Simulation summary

crystal, symmetry, system, functional, enthalpy of mixing [meV per atom], interaction parameter Ω [eV per shared site], mass per unit volume [g/cc], relative volume of mixing ΔV_mix/V_Vegard [%]
WTe₀.₇₃₃Se₁.₂₆₇, P6₃/mmc, chemically disordered alloy, r2SCAN+rVV10, 17.4, 0.113, 9.19, 1.4
Co₀.₂₃₃Rh₀.₇₆₇Ga, Pm3̄m, chemically disordered alloy, DFT (r2SCAN), 7.6, 0.085, 10.21, 0.9